compound  space group  case  theory  result
tetragonal Nb-Mo-Fe compound Nb5Mo4Fe  P4/mmm, tetragonal  -  SevenNet-0 (machine-learned potential)  volume 16.5 Å³ per atom
tetragonal Ca-Pd-Al compound Ca3Pd4Al4  I-42m, tetragonal  Ni_Pd, 1-in-12 replacement  r2SCAN  density of states within about 0.4 eV of the Fermi level 0.462 states/eV per atom
tetragonal zinc hafnium nitride (ZnHfN2)  I-42d, tetragonal  Zn_Hf⁰, 32-site supercell  r2SCAN  net spin moment of the cell 2 μB; largest spin moment on one atom 0.289 μB
C54-TiSi2  -  Mg_Ti, x_Mg = 25%  r2SCAN  lattice constant a 4.777 Å; lattice constant b 8.362 Å; lattice constant c 8.705 Å; mean distance from the doped site to its 10 nearest neighbours 2.789 Å; change in volume per atom 3.774 %